r2SCAN predicts that Σ3 [1-10] asymmetric tilt grain boundary with (331)/(5 5 11) boundary planes in fcc Rh (remark: not checked against measurements) has an ideal work of separation referenced to relaxed pristine surfaces of 4.54 J/m² and a W_sep (perfect crystal, cleaved on the boundary planes) of 5.22 J/m².

r2SCAN predicts that the Σ21 (111) twist grain boundary in fcc Al (remark: not checked against measurements) has an ideal work of separation referenced to relaxed pristine surfaces of 1.58 J/m² and a W_sep (perfect crystal, cleaved on the boundary planes) of 1.91 J/m².

r2SCAN predicts that the Σ59 (7-13)[11-2] symmetric tilt grain boundary in rock-salt TiN (remark: not checked against measurements) has an ideal work of separation referenced to relaxed pristine surfaces of 2.39 J/m² and a W_sep (perfect crystal, cleaved on the boundary planes) of 4.77 J/m².

r2SCAN predicts that the Σ3 (110) twist grain boundary in bcc Ta (remark: not checked against measurements) has an ideal work of separation referenced to relaxed pristine surfaces of 4.86 J/m² and a W_sep (perfect crystal, cleaved on the boundary planes) of 5.13 J/m².

r2SCAN gives the Σ67(337)[1-10] symmetric tilt boundary in an fcc Au bicrystal (remark: not checked against measurements; a lower structure may exist; may depend on the cell's size) an ideal work of separation referenced to relaxed pristine surfaces of 1.77 J/m².

r2SCAN gives the (011) twin interface in monoclinic ZrO2 (remark: not checked against measurements; may depend on the cell's size) an ideal work of separation referenced to relaxed pristine surfaces of 2.56 J/m².

r2SCAN gives the Σ19 (532)[-111] symmetric tilt grain boundary in diamond-cubic Si (remark: not checked against measurements) an ideal work of separation referenced to relaxed pristine surfaces of 2.44 J/m² and a W_sep (perfect crystal, cleaved on the boundary planes) of 3.32 J/m².

r2SCAN gives the (0001) twin boundary in WC-type WC (remark: not checked against measurements) an ideal work of separation referenced to relaxed pristine surfaces of 9.21 J/m² and a W_sep (perfect crystal, cleaved on the boundary planes) of 9.97 J/m².

r2SCAN predicts that the (31-44) twin interface in MoP (WC type) (remark: not checked against measurements) has an ideal work of separation referenced to relaxed pristine surfaces of 2.64 J/m² and a W_sep (perfect crystal, cleaved on the boundary planes) of 4.29 J/m².

r2SCAN gives the (22-45) symmetric tilt boundary about the [1-100] axis in hexagonal close-packed Hf (remark: not checked against measurements; may depend on the cell's size; the boundary is a wide layer) an ideal work of separation referenced to relaxed pristine surfaces of 3.45 J/m².

r2SCAN predicts that the (112) twin interface in monoclinic HfO2 (remark: not checked against measurements; a lower structure may exist) has an ideal work of separation referenced to relaxed pristine surfaces of 2.21 J/m².

r2SCAN gives the bcc W symmetric tilt GB (Σ57, rotation axis [1-10], GB plane (558)) (remark: not checked against measurements) an ideal work of separation referenced to relaxed pristine surfaces of 5.45 J/m² and a W_sep (perfect crystal, cleaved on the boundary planes) of 7.74 J/m².

r2SCAN predicts that the Σ9 (221)[1-10] symmetric tilt grain boundary in bcc Nb (remark: not checked against measurements) has an ideal work of separation referenced to relaxed pristine surfaces of 3.70 J/m² and a W_sep (perfect crystal, cleaved on the boundary planes) of 4.95 J/m².

r2SCAN predicts that the Σ13 (52-70)[0001] symmetric tilt grain boundary in hcp Ru (remark: not checked against measurements) has an ideal work of separation referenced to relaxed pristine surfaces of 4.97 J/m² and a W_sep (perfect crystal, cleaved on the boundary planes) of 6.96 J/m².

r2SCAN gives the (43-71) twin interface in TaN (WC type) (remark: not checked against measurements; a lower structure may exist) an ideal work of separation referenced to relaxed pristine surfaces of 3.86 J/m².

r2SCAN predicts that the Σ35 (513)[11-2] symmetric tilt grain boundary in rock-salt TiC (remark: not checked against measurements) has an ideal work of separation referenced to relaxed pristine surfaces of 5.17 J/m² and a W_sep (perfect crystal, cleaved on the boundary planes) of 7.52 J/m².